Simulation summary

## La2ZnAl7 in P-4m2
r2SCAN meta-GGA results
mean Bader charge (Al): -0.26 e

## Pb5S2I6 in C2/m, No. 12, using the r2SCAN-rVV10 relaxed structure
G0W0 and the Wannier-Mott model, for the lowest exciton, which may be dark or indirect results
remark: with the binding by the Wannier–Mott model
calculated optical gap: 2.69 eV
experimental value: optical gap = 2.0 eV (approximate value, reflection spectra)

## TiPtSi in F-43m, No. 216, electrons in the conduction band
HSE06 + SOC results
Seebeck coefficient at 600 K (doping 1e+18 per cm³): -639 μV/K
Seebeck coefficient at 600 K (doping 1e+19 per cm³): -442 μV/K
Seebeck coefficient at 600 K (doping 1e+20 per cm³): -254 μV/K
Seebeck coefficient at 600 K (doping 1e+21 per cm³): -130 μV/K

## Cs2Hg2NiBr8 in C2/m
r2SCAN+U+rVV10 results
largest spin moment within a sphere: 1.66 μB

## PuNCl in R-3m, No. 166
r2SCAN+rVV10 results
volume: 20 Å³ per atom

## tetragonal BaTiO3 in P4mm, No. 99, Ti-site Co (CoTi), optimal growth conditions for forming the defect
r2SCAN with HSE06 band edges results
remark: By its imaginary polar vibration the perfect crystal would distort at 0 K, and these numbers are for the undistorted form
formation energy with Fermi level in mid gap: 0.54 eV

## Nb2VSe2S4 in P3m1
r2SCAN + SOC results
orbital moments (spins along a, V): 0.005 μB

## MoPd4Pt5 in P4/mmm
r2SCAN meta-GGA results
field gradient Vzz (Mo): -0.32 ×10²¹ V/m²
quadrupole coupling size (Mo): 0.171 MHz
highest NQR line (Mo): 0.051 MHz

## NH4NiWSe4 in P1, No. 1
r2SCAN+rVV10 shifted to the HSE06 gap results
direct absorption at 589 nm: 6.5 per μm

## tetragonal Ba2OTe(001)/rhombohedral GST124(0001) stack
r2SCAN+rVV10 with HSE06 band edges results
remark: this method missed its lab check
valence offset (film less substrate): -0.44 eV
conduction offset (film less substrate): 1.85 eV

## Sc2HfFe in Cmcm, No. 63
r2SCAN meta-GGA results
mean spins by Hirshfeld partitioning (Fe): 1.67 μB

## WAl5 in P6322, No. 182
r2SCAN meta-GGA results
mean Bader charge (W): -4.16 e
mean Bader charge (Al): 0.83 e

## NbRu2Au in P4/mmm, No. 123
r2SCAN meta-GGA results
field gradient Vzz (Au): -0.31 ×10²¹ V/m²
field gradient's asymmetry (Au): 0.00
quadrupole coupling size (Au): 4.06 MHz
highest NQR line (Au): 2.03 MHz

## ScIr2SiB in I4mm, No. 107
r2SCAN meta-GGA results
quadrupole coupling size (Ir): 226 MHz
highest NQR line (Ir): 117 MHz
field gradient Vzz (B): -0.02 ×10²¹ V/m²

## La3AlO in Cmcm, No. 63
r2SCAN+rVV10 results
quadrupole coupling size (O): 0.279 MHz
highest NQR line (O): 0.082 MHz

## Ir4Zn3Ga in I4/mmm, No. 139
r2SCAN meta-GGA results
field gradient Vzz (Ir): 2.08 ×10²¹ V/m²
field gradient's asymmetry (Ir): 0.94
quadrupole coupling size (Ir): 41.0 MHz
highest NQR line (Ir): 23.3 MHz